## Ga2O3 in non-crystalline form, reaction Ga-O + H2O → Ga-OH + H-O of one molecule with one Ga-O bond, at one 1.82 Å bond picked as typical, with the attacked Ga bonded to 4 O, and the leaving O to 3 Ga at angles of 119° and 133° to the bond
r2SCAN+rVV10 results
remark: a learned potential made the glass; other bonds change too; the attacked bond doesn't fully break
zero-point energy (ZPE) contribution to the transition state energy, referenced to the isolated molecule and the empty glass: 0.07 eV
change in zero-point energy on reaction (from the free molecule and the empty glass): 0.12 eV

## x = 1.5 composition of a-SiOₓ modeled by Si44O66, reaction Si-O + HF → Si-F + H-O of one molecule with one Si-O bond, at one 1.65 Å bond picked for a low transition state, with the attacked Si bonded to 3 O and 1 Si, and the leaving O to 2 Si at an angle of 136° to the bond
r2SCAN+rVV10 results
remark: the glass is a bond-switching model; the highest of 2 saddles
zero-point energy (ZPE) contribution to the transition state energy, referenced to the isolated molecule and the empty glass: 0.04 eV

## clean GaAs(001)-(2×4)β2, reaction AsH3(g) → AsH2* + H* (dissociative adsorption) at the two atoms of one dimer (bare As and bare As), the dimer is a top one, 2.55 nm² cell
r2SCAN+rVV10 results
ZPE correction to the transition state energy, referenced to the separated reactants: -0.04 eV
difference in zero-point energy between the product and the separated reactants (product minus reactants): 0.02 eV

## amorphous InGaZnO4 with 6.9 OH per nm², reaction O-GaEt2* + H2O → O-GaEt(OH)* + C2H6 (co-reactant's ligand exchange; following O-H* + GaEt3 → O-GaEt2* + C2H6; the grafted Ga is bonded to two O of the surface), 1.16 nm² cell
r2SCAN+rVV10 results
remark: one patch of a glass that a learned potential made
ZPE correction to the transition state energy, referenced to the separated reactants: 0.01 eV
ΔZPE of reaction (separated reactants → separated products): 0.08 eV

## a-SiBCN (8 at.% H, Si28B24N54C8H10 supercell), reaction Si-N + H2 → Si-H + H-N of one molecule with one Si-N bond, at one 1.74 Å bond picked as typical, with the attacked Si bonded to 4 N, and the leaving N to 1 B and 2 Si at angles of 116° and 121° to the bond
r2SCAN+rVV10 results
remark: the glass is a bond-switching model; other bonds change too; this glass's gap and easiest reactions may be those of defects; the attacked bond doesn't fully break
zero-point energy (ZPE) contribution to the transition state energy, referenced to the isolated molecule and the empty glass: 0.14 eV
change in zero-point energy on reaction (from the free molecule and the empty glass): 0.28 eV

## a-SiOCN (11 at.% H, Si40O40N18C10H14 supercell), reaction Si-N + H2 → Si-H + H-N of one molecule with one Si-N bond, at one 1.73 Å bond picked for a low transition state, with the attacked Si bonded to 2 O, 1 N and 1 C, and the leaving N to 3 Si at angles of 107° and 135° to the bond
r2SCAN+rVV10 results
remark: the glass is a bond-switching model; the highest of 2 saddles; the attacked bond doesn't fully break
zero-point energy (ZPE) contribution to the transition state energy, referenced to the isolated molecule and the empty glass: 0.21 eV

## amorphous ZrO2, reaction Zr-O + H2O → Zr-OH + H-O of one molecule with one Zr-O bond, at one 1.99 Å bond picked for a low transition state, with the attacked Zr bonded to 6 O, and the leaving O to 2 Zr at an angle of 119° to the bond
r2SCAN+rVV10 results
remark: a learned potential made the glass; other bonds change too; rough, as the saddle's unstable mode wasn't resolved; the attacked bond doesn't fully break
zero-point energy (ZPE) contribution to the transition state energy, referenced to the isolated molecule and the empty glass: 0.05 eV

## α-cristobalite SiO2(101) slab terminated by 4.9 single Si–OH groups per nm² of surface, etch step (*O)3Sn(OH) + HF(g) + H2O(g) → (*O)3SnF + H2O(g) + H2O(g) (HF replacing OH, with H2O as the proton's relay; Sn in place of the reacting Si atom), 1.63 nm² cell
r2SCAN+rVV10 results
remark: the saddle covers only a later part of the step
zero-point energy correction to the TS energy with respect to the isolated reactants: 0.21 eV

## hydroxylated α-Al2O3(0001) surface (15.3 bridging OH nm⁻²), reaction O-H* + HfI4 → O-HfI3* + HI (first ligand exchange), 1.37 nm² cell
r2SCAN+rVV10 results
ZPE correction to the transition state energy, referenced to the separated reactants: -0.20 eV
ΔZPE of reaction (separated reactants → separated products): -0.18 eV

## amorphous Hf2Si2O5N2, reaction Si-O + HF → Si-F + H-O of one molecule with one Si-O bond, at one 1.64 Å bond picked for a low transition state and for a low product, with the attacked Si bonded to 3 O and 1 N, and the leaving O to 1 Si and 2 Hf at angles of 90° and 138° to the bond
r2SCAN+rVV10 results
remark: a learned potential made the glass; other bonds change too; rough, as the saddle's unstable mode wasn't resolved; the attacked bond doesn't fully break
zero-point energy (ZPE) contribution to the transition state energy, referenced to the isolated molecule and the empty glass: 0.01 eV

## clean Si(001)-2×1, strained by +3.0% in its plane, reaction SiH2Cl2(g) → SiH2Cl* + Cl* (dissociative adsorption; the two halves go to facing atoms of two dimer rows) at whichever two nearby dimer atoms give the lowest path (bare Si and bare Si), 2.51 nm² cell
r2SCAN+rVV10 results
remark: a bare dimer is flat rather than buckled in some state; on this stretched face a flat dimer may be lower
ZPE correction to the transition state energy, referenced to the separated reactants: 0.01 eV
difference in zero-point energy between the product and the separated reactants (product minus reactants): 0.02 eV

## amorphous H12Si108 (a-Si:H, 10 at.% H), reaction Si-H + H2 → Si-H + H2 of one molecule with one Si-H bond, at one 1.5 Å bond picked as typical, with the attacked Si bonded to H at 1.50, Si at 2.38, Si at 2.39 and Si at 2.41 Å, and the leaving H to 1 Si
r2SCAN+rVV10 results
remark: a learned potential made the glass; other bonds change too; some cells of the glass have a lower form
zero-point energy (ZPE) contribution to the transition state energy, referenced to the isolated molecule and the empty glass: 0.05 eV

## BPSG with an atomic ratio B:P:Si = 3:2:14 (modeled as Si28B6P4O75), reaction P-O + H2O → P-OH + H-O of one molecule with one P-O bond, at one 1.56 Å bond picked as typical, with the attacked P bonded to 4 O, and the leaving O to 1 P and 1 Si at an angle of 151° to the bond
r2SCAN+rVV10 results
remark: the glass is a bond-switching model; other bonds change too; the highest of 2 saddles; the H passes by way of another atom; a higher saddle may lie on the way
zero-point energy (ZPE) contribution to the transition state energy, referenced to the isolated molecule and the empty glass: 0.01 eV

## borosilicate glass with an atomic ratio B:Si = 4:15 (modeled as Si30B8O72), reaction B-O + NH3 → B-NH2 + H-O of one molecule with one B-O bond, at one 1.36 Å bond picked as typical, with the attacked B bonded to 3 O, and the leaving O to 1 B and 1 Si at an angle of 145° to the bond
r2SCAN+rVV10 results
remark: the glass is a bond-switching model
zero-point energy (ZPE) contribution to the transition state energy, referenced to the isolated molecule and the empty glass: 0.00 eV
change in zero-point energy on reaction (from the free molecule and the empty glass): 0.11 eV

## hydrogenated amorphous silicon carbonitride (SiCN:H) with 39% H (modelled as Si36N22C28H54), reaction Si-CH3 + H2 → Si-H + CH4 of one molecule with one Si-CH3 bond, at one 1.87 Å bond picked as typical, with the attacked Si bonded to 2 N and 2 C, and the leaving C to 3 H and 1 Si at angles of 107°, 111° and 115° to the bond
r2SCAN+rVV10 results
remark: the glass is a bond-switching model; other bonds change too
zero-point energy (ZPE) contribution to the transition state energy, referenced to the isolated molecule and the empty glass: 0.11 eV

## Na2Si2O5 in non-crystalline form, reaction Si-O + H2O → Si-OH + H-O of one molecule with one Si-O bond, at one 1.58 Å bond picked as typical, with the attacked Si bonded to 4 O, and the leaving O to 1 Si and 3 Na at angles of 92°, 108° and 132° to the bond
r2SCAN+rVV10 results
remark: a learned potential made the glass; other bonds change too; the attacked bond doesn't fully break
zero-point energy (ZPE) contribution to the transition state energy, referenced to the isolated molecule and the empty glass: 0.00 eV
change in zero-point energy on reaction (from the free molecule and the empty glass): 0.15 eV

## sp²-hybridized amorphous BN, reaction B-N + H2 → B-H + H-N of one molecule with one B-N bond, at one 1.48 Å bond picked for a low transition state, with the attacked B bonded to 3 N, and the leaving N to 3 B at angles of 102° and 143° to the bond
r2SCAN+rVV10 results
remark: the glass is a bond-switching model; the highest of 3 saddles; the H passes by way of another atom
zero-point energy (ZPE) contribution to the transition state energy, referenced to the isolated molecule and the empty glass: 0.14 eV

## amorphous Ta2O5, reaction Ta-O + HF → Ta-F + H-O of one molecule with one Ta-O bond, at one 2.06 Å bond picked for a low transition state, with the attacked Ta bonded to 5 O, and the leaving O to 2 Ta at an angle of 139° to the bond
r2SCAN+rVV10 results
remark: a learned potential made the glass; the attacked bond doesn't fully break
zero-point energy (ZPE) contribution to the transition state energy, referenced to the isolated molecule and the empty glass: 0.05 eV

## silicon-rich a-SiN:H ([H] = 13 at.%, cell composition Si52N56H16), reaction Si-N + H2 → Si-H + H-N of one molecule with one Si-N bond, at one 1.79 Å bond picked as typical, with the attacked Si bonded to 1 H, 2 N and 1 Si, and the leaving N to 3 Si at angles of 108° and 115° to the bond
r2SCAN+rVV10 results
remark: the glass is a bond-switching model; other bonds change too
zero-point energy (ZPE) contribution to the transition state energy, referenced to the isolated molecule and the empty glass: 0.15 eV

## amorphous HfSiO4, reaction Hf-O + H2 → Hf-H + H-O of one molecule with one Hf-O bond, at one 2.1 Å bond picked for a low transition state, with the attacked Hf bonded to 5 O, and the leaving O to 3 Hf at angles of 97° and 108° to the bond
r2SCAN+rVV10 results
remark: a learned potential made the glass; rough, as the saddle's unstable mode wasn't resolved; the attacked bond doesn't fully break
zero-point energy (ZPE) contribution to the transition state energy, referenced to the isolated molecule and the empty glass: 0.13 eV

## organosilicate glass (SiCOH) with one methyl group to three Si (modelled as Si30C10O55H30), reaction Si-O + HCl → Si-Cl + H-O of one molecule with one Si-O bond, at one 1.65 Å bond picked for a low transition state, with the attacked Si bonded to 3 O and 1 C, and the leaving O to 2 Si at an angle of 122° to the bond
r2SCAN+rVV10 results
remark: the glass is a bond-switching model; rough, as the saddle's unstable mode wasn't resolved
zero-point energy (ZPE) contribution to the transition state energy, referenced to the isolated molecule and the empty glass: 0.11 eV

## clean tungsten (110) surface, reaction RuO4 → RuO3* + O* (dissociative adsorption), 1.13 nm² cell
r2SCAN+rVV10 results
remark: a structure isn't fully relaxed; other bonds change too; the saddle covers only a later part of the step
ZPE correction to the transition state energy, referenced to the separated reactants: -0.05 eV

## clean GaN(10-10) with one Al atom substituted at the nearest same-type surface site not bonded to the reaction site, reaction NH3(g) → NH2* + H* (dissociative adsorption; NH2 goes to the Ga atom and H to the N atom) at two bonded surface atoms (bare Ga and bare N), 1.32 nm² cell
r2SCAN+rVV10 results
ZPE correction to the transition state energy, referenced to the separated reactants: -0.02 eV
difference in zero-point energy between the product and the separated reactants (product minus reactants): 0.08 eV

## organosilicate glass (SiCOH) with 25% of the bridging O atoms replaced by CH2 (Si32C16O48H32 supercell), reaction Si-O + H2O → Si-OH + H-O of one molecule with one Si-O bond, at one 1.63 Å bond picked for a low transition state, with the attacked Si bonded to 3 O and 1 C, and the leaving O to 2 Si at an angle of 138° to the bond
r2SCAN+rVV10 results
remark: the glass is a bond-switching model; the highest of 2 saddles; rough, as the saddle's unstable mode wasn't resolved
zero-point energy (ZPE) contribution to the transition state energy, referenced to the isolated molecule and the empty glass: 0.07 eV

## otherwise H-terminated 4H-SiC(000-1) with bilayer steps, reaction SiH3CH3(g) → SiH2CH3* + H* (dissociative adsorption) at two neighbouring atoms of a step's edge (bare Si and bare Si), 2.62 nm² cell
r2SCAN+rVV10 results
remark: a structure isn't fully relaxed; its electronic state is in doubt
ZPE correction to the transition state energy, referenced to the separated reactants: -0.01 eV
zero-point vibrational contribution to ΔE_ads in the pre-reaction state: 0.02 eV
difference in zero-point energy between the product and the separated reactants (product minus reactants): 0.09 eV

## bare CoO(100), ligand transfer O* + SF4 → O-SF3* + F*, which hands F to a top Co atom (originally bonded to 5 O), 1.42 nm² cell
r2SCAN+rVV10 results
ZPE correction to the transition-state energy (vs. separated reactants): -0.01 eV
reaction ZPE change, ΔZPE_rxn (product minus separated reactants): 0.01 eV

## clean Si(001)-(2×1) with one subsurface Sn atom just below the reaction site, reaction PH3(g) → PH2* + H* (dissociative adsorption) at the two atoms of one dimer (bare Si and bare Si), 2.36 nm² cell
r2SCAN+rVV10 results
ZPE correction to the transition state energy, referenced to the separated reactants: 0.00 eV
difference in zero-point energy between the product and the separated reactants (product minus reactants): 0.06 eV

## clean Cu2O(111), ligand transfer O* + SOCl2 → O-SOCl* + Cl*, which hands Cl to a top Cu atom (originally bonded to 1 O), 1.24 nm² cell
r2SCAN+rVV10 results
remark: the saddle covers only a later part of the step; the saddle may be that of another motion
ZPE correction to the transition-state energy (vs. separated reactants): -0.03 eV

## Al3O3N in non-crystalline form, reaction Al-O + H2O → Al-OH + H-O of one molecule with one Al-O bond, at one 1.85 Å bond picked for a low transition state, with the attacked Al bonded to 4 O and 1 N, and the leaving O to 3 Al at angles of 132° and 139° to the bond
r2SCAN+rVV10 results
remark: a learned potential made the glass; other bonds change too; rough, as the saddle's unstable mode wasn't resolved; a higher saddle may lie on the way
zero-point energy (ZPE) contribution to the transition state energy, referenced to the isolated molecule and the empty glass: 0.05 eV

## hydroxylated HfO2 (monoclinic) (-111), 2.3 terminal + 2.3 bridging OH/nm^2, reaction O-H* + SiH3(NSi2H6) → O-SiH3* + disilazane (first ligand exchange), 1.31 nm² cell
r2SCAN+rVV10 results
remark: other bonds change too
ZPE correction to the transition state energy, referenced to the separated reactants: -0.02 eV
ΔZPE of reaction (separated reactants → separated products): 0.01 eV

## porous OSG (SiCOH) network of composition Si27C18O45H54 with three Si atoms for every two methyl groups, reaction Si-O + HF → Si-F + H-O of one molecule with one Si-O bond, at one 1.62 Å bond picked as typical, with the attacked Si bonded to 3 O and 1 C, and the leaving O to 2 Si at an angle of 139° to the bond
r2SCAN+rVV10 results
remark: the glass is a bond-switching model; the highest of 2 saddles; rough, as the saddle's unstable mode wasn't resolved
zero-point energy (ZPE) contribution to the transition state energy, referenced to the isolated molecule and the empty glass: 0.04 eV

## clean Si0.75Ge0.25(001)-(2×1) surface, pseudomorphically strained to Si (−1.0% strain), reaction AsH3(g) → AsH2* + H* (dissociative adsorption) at the two atoms of one dimer (bare Ge and bare Ge), 2.36 nm² cell
r2SCAN+rVV10 results
remark: one random arrangement of the alloy
ZPE correction to the transition state energy, referenced to the separated reactants: -0.03 eV
difference in zero-point energy between the product and the separated reactants (product minus reactants): 0.05 eV